Simulation summary

vdW-DF3-opt1 run on AuPtIrTi (Pmmm) finished: ΔEf = -0.58 eV atom⁻¹
r²SCAN run on Au₂AgTeSe₃Br (Cm) finished: ΔEf = -0.07 eV atom⁻¹
HSE06 run on Ga₂CO (P4̄m2) (remark: doubtful: it includes the strain energy of another functional's geometry) finished: ΔEf = -0.65 eV atom⁻¹
HSE06 run on HgMgF₄ (P4/mmm) finished: ΔEf = -2.46 eV atom⁻¹
r²SCAN run on Mo₃Zr₃C₄ (C2) finished: ΔEf = -0.45 eV atom⁻¹
HSE06 run on copper germanide (Cu₃Ge) (Pm3̄m) finished: ΔEf = 0.00 eV atom⁻¹
LAK run on InTi₃ (P4/mmm) (remark: doubtful: it includes the strain energy of another functional's geometry) finished: ΔEf = -0.09 eV atom⁻¹
SCAN+rVV10 run on Mo₂VTi₂ (R3̄m) finished: ΔEf = -0.09 eV atom⁻¹
r2SCAN+rVV10 run on Ba3SrNb2O9 (P-3m1) finished: ΔEf = -3.24 eV atom⁻¹
PET-OMAD-S (machine-learned potential) run on Zn₂CdMg₂S₅ (I4̄m2) finished: ΔEf = -1.01 eV atom⁻¹
r2SCAN+SOC run on HgCs₂I (Cmcm) finished: ΔEf = -1.06 eV atom⁻¹
GGA-PBEsol run on AlInSc₂N₄ (R3̄m) finished: ΔEf = -1.28 eV atom⁻¹
r²SCAN run on Sn₂CsF₅ (I4/mmm) finished: ΔEf = -2.53 eV atom⁻¹
r2SCAN+D3(BJ) run on Si2TiS3Se3 (P3m1) finished: ΔEf = -0.84 eV atom⁻¹
MS2 run on NiPTe (P3m1) (remark: doubtful: it includes the strain energy of another functional's geometry) finished: ΔEf = -0.13 eV atom⁻¹
AM05 run on Rh₁₀RuFe (C2/m) (remark: not the ground state; doubtful: it includes the strain energy of another functional's geometry) finished: ΔEf = 0.01 eV atom⁻¹